cubic LaRu4P12 (space group Im-3) ((001) plane strained biaxially by -0.5%) was studied in PBEsol, where its crystallographic density Dx equals 5.891 g/cm^3, its avg. NN distance rNN equals 2.343 angstrom, its d_min(P–first shell) equals 2.280 angstrom, its maximum first-shell bond length around phosphorus equals 2.345 angstrom and its strain perpendicular to the (001) plane equals 0.355 %.
Experimentally, TaPbS2 (P63/mmc) has a = 3.3 Å (hexagonal). hexagonal TaPbS2 (space group P63/mmc) was studied in PBE, where its crystallographic density Dx equals 8.462 g/cm^3, its avg. NN distance rNN equals 2.604 angstrom, its a equals 3.373 angstrom, its c lattice constant equals 18.01 angstrom and its ⟨d⟩ from the Pb site to its 2 NNs equals 2.957 angstrom.